Computed values

With r2SCAN meta-GGA, we obtain for scandium digermanide (#63) (at T = 600 K) a frequency at which the normalised accumulated lattice thermal conductivity reaches 50% of 66 cm⁻¹ and a frequency at which the normalised accumulated lattice thermal conductivity reaches 90% of 143 cm⁻¹.
With r2SCAN meta-GGA, we obtain for ZrSc4N4 (#87) a mean Sc on-site force constant of 214 N/m, a mean Zr on-site force constant of 215 N/m and a mean N on-site force constant of 181 N/m.
With r²SCAN and r²SCAN+rVV10, we obtain for Al2GeTe (#122) (remark: signs depend on the cell's orientation) a r63 (ionic) of -0.13 pm/V and a r41 (ionic) of -0.27 pm/V.
With r²SCAN+rVV10, we obtain for Ba2SiTe2Se2 (#11) (at T = 300 K) a cutoff frequency for 50% of the phonon heat transport in 100 nm grains of 34 cm⁻¹ and a cutoff frequency for 90% of the phonon heat transport in 100 nm grains of 102 cm⁻¹.
With r²SCAN+U, we obtain for NiGa2O4 (Imma) (at 600 K) an a-axis lattice thermal conductivity of a single 100 nm grain of 7.8 W/m·K, a κ_L ∥ b (within one 100 nm grain) of 8.5 W/m·K and a lattice thermal conductivity κ_L of an individual 100 nm crystallite along the c axis of 8.1 W/m·K.
Calculations on Cd4OS3 (#31) with r2SCAN meta-GGA yield an index of refraction for a-polarized light of 2.349, a n (E ∥ b) of 2.359 and a refractive index for light polarized along the c axis of 2.381.
With r2SCAN meta-GGA, we obtain for Sr(N3)2 (Fddd) a vibrational free energy F_vib at T = 50 K of 105 meV atom⁻¹, a vibrational free energy F_vib at T = 100 K of 103 meV atom⁻¹, a vibrational free energy F_vib at T = 200 K of 91 meV atom⁻¹, a vibrational free energy F_vib at T = 298 K of 72 meV atom⁻¹, a vibrational free energy F_vib at T = 600 K of -18 meV atom⁻¹ and a vibrational free energy F_vib at T = 1000 K of -187 meV atom⁻¹.
With r²SCAN + SOC, we obtain for electrons as charge carriers in copper(I) phosphate (#215) (remark: The undoped crystal's own electrons and holes change the coefficient by 10 μV/K or more up to 10²⁰ per cm³ at 300 K, up to 10²⁰ at 600 K and up to 10²⁰ at 900 K, and the second set's often at heavier doping and lower temperature too. Those values, of which some even have their sign reversed, hang on the overlap, and on giving electrons and holes the same relaxation time. r2SCAN can close a real gap. HSE06 gives these bands a gap of 1.15 eV) a Seebeck coefficient (1e+18 cm⁻³ doping, 600 K) of -3 μV K⁻¹, a Seebeck coefficient (1e+19 cm⁻³ doping, 600 K) of -3 μV K⁻¹, a Seebeck coefficient (1e+20 cm⁻³ doping, 600 K) of -8 μV K⁻¹ and a Seebeck coefficient (1e+21 cm⁻³ doping, 600 K) of -30 μV K⁻¹.
Calculations on holes in Ca4In2N (I41/amd) with HSE06 + SOC yield a peak thermoelectric power factor per relaxation time at 300 K of 1.6 ×10¹⁰ W/(m K² s), a peak thermoelectric power factor per relaxation time at 600 K of 3.9 ×10¹⁰ W/(m K² s) and a peak thermoelectric power factor per relaxation time at 900 K of 7.2 ×10¹⁰ W/(m K² s).
With r²SCAN + SOC, we obtain for mobile holes (h⁺) in Cs3B6H12S4Br (#186) (remark: The holes are so heavy that they may hop rather than move in bands, which the calculation assumes) a Seebeck coefficient (1e+18 cm⁻³ doping, 300 K) of 672 μV K⁻¹, a Seebeck coefficient (1e+19 cm⁻³ doping, 300 K) of 474 μV K⁻¹, a Seebeck coefficient (1e+20 cm⁻³ doping, 300 K) of 275 μV K⁻¹ and a Seebeck coefficient (1e+21 cm⁻³ doping, 300 K) of 78 μV K⁻¹.
With r²SCAN+rVV10 and r²SCAN, we obtain for calcium hydride iodide (#129) an electron Fröhlich parameter α_e of 1.58, a polaronic binding energy of a conduction electron of 68 meV, an electron-polaron mass m_pol of 0.69 m_e, a Fröhlich electron-phonon coupling parameter for holes of 2.13, a polaronic binding energy of a hole of 93 meV and a polaronic hole mass of 1.2 m_e.
Calculations on Ir2LaGeSi (#107) with r2SCAN meta-GGA yield a ρ_a(300 K) of 29 uOhm cm and a ρ_c(300 K) of 9.5 uOhm cm.